[PBEsol] CaLaZnTaO6 in No. 8 (remark: without LO-TO splitting): highest optical phonon frequency at Γ = 774 1/cm
[r2SCAN] Ca3SeTe2 in No. 71: lowest q = 0 optical phonon frequency ν_opt (minus sign if imaginary) = 78.58 1/cm
[PBEsol] ordered Sn0.5Ge0.5 in No. 216, biaxially strained by +4.5% in the (001) plane (remark: doubtful): ρ(300 K) = 19.3 μΩ·cm
[WC] CdZn2S3 in I-4m2, -1.5% biaxial strain in the (001) plane: computed lowest direct bandgap = 1.437 eV